Within r2SCAN, MgWS4 (P2/c, no. 13) (biaxially strained by -1.5% in the (100) plane) is found to have a calculated minimum direct band gap of 0.209 eV.
Within r2SCAN+D3(BJ), MgIn2SnO6 (R3, no. 146) (-0.5% uniaxial deformation along [1-100]) is found to have a calculated minimum direct band gap of 2.567 eV.
Within r2SCAN0, CdHg2Zn2Te5 (Imm2) is found to have a calculated minimum direct band gap of 1.727 eV.
RbAu2PSe4 (I222) was studied in HISS+SOC, where its calculated minimum direct band gap equals 2.429 eV, its hole effective mass (harmonic mean over directions) equals 0.604 m₀, its Hill-averaged shear modulus G_H equals 6.03 GPa, its polycrystalline Young's modulus (Hill) equals 15.96 GPa, its Hill-averaged Poisson ratio equals 0.324 and its longitudinal wave speed c_L in a polycrystal equals 2.017 km s⁻¹.
Be2Hg2STe3 (Pmm2, no. 25) (-3% biaxial (001) strain at constant perpendicular cell length) was studied in r2SCAN0, where its calculated minimum direct band gap equals 1.970 eV.
Within DD-PBE0, Cs2AsF5 (I4mm) is found to have a calculated minimum direct band gap of 8.742 eV.
Within DD-PBE0+SOC, chalcopyrite MgSiP2 (I-42d) (on the lattice of CdSiP2) is found to have a calculated minimum direct band gap of 2.197 eV. When unstrained MgSiP2 (chalcopyrite, I-42d) is measured, the band gap is 2.03 eV.
zinc-blende ZnO (-1.2% uniaxial deformation along [001]) was studied in QSGW, where its calculated minimum direct band gap equals 3.817 eV. In the lab, unstrained ZnO (zinc blende, F-43m) shows a band gap of 3.27 eV.